monoclinic Tb2O3 was studied in r2SCAN meta-GGA, where its elastic constant C11 equals 201 GPa, its elastic constant C12 equals 135 GPa, its elastic constant C13 equals 90.0 GPa, its elastic constant C22 equals 279 GPa, its elastic constant C23 equals 102 GPa and its elastic constant C33 equals 309 GPa.